First-principles data

Co(0001) (clean) vs. a-SiO2 (4.1 OH nm⁻²), initial uptake of tetrakis(dimethylamido)zirconium with no inhibitor, precursor pressure of 10 Pa by transition-state theory on rev-vdW-DF2//r²SCAN+rVV10 (no better than guessing on published processes) (remark: this method missed its lab check on sticking probabilities; first steps on ideal surfaces, not a film's selectivity; one patch of a glass that a learned potential made; the slab has a lower form; this approach missed its lab check on selectivity; uptake on Co(0001) may be too high; uptake on SiO2 may be too high) → log10 of the Co(0001)/SiO2 uptake rate ratio at 150 °C 0.0, log10 of the Co(0001)/SiO2 uptake rate ratio at 250 °C 0.0, log10 of the Co(0001)/SiO2 uptake rate ratio at 350 °C 0.0